| Formula | Symmetry | Case | Method | Remark | Result |
|---|---|---|---|---|---|
| monoclinic MgMoF<sub>5</sub> | No. 15 | neutral magnesium-on-molybdenum antisite, 28-atom cell, from the pure elements | HSE06 | not the ground state; doubtful: it includes the strain energy of another functional's geometry | formation energy E<sub>f</sub> -3.41 eV |
| tetragonal AgCuIn<sub>2</sub>Te<sub>4</sub> | No. 121 | (100) face, 12.6 Å film | LDA | - | ionization energy 5.06 eV |